Within optB86b-vdW, a (010) slab of Mg2B in C2/m (9.4 Å film) (remark: doubtful) is found to have a N(E) within ~0.2 eV of E_F of 0.355 states/eV per atom.